DFT results

compound; space group; system; theory; remark; result
Fe₈Ga; I4/mmm; (110) facet, 6.0 Å thick; BEEF-vdW; doubtful: it includes the strain energy of another functional's geometry; surface energy 2.6 J/m^2
Ni₂₃AsSi₈; P4/mmm; -; DFT (LDA); -; electronic DOS in a window of about ±0.4 eV centered on the Fermi energy 0.567 states/eV per atom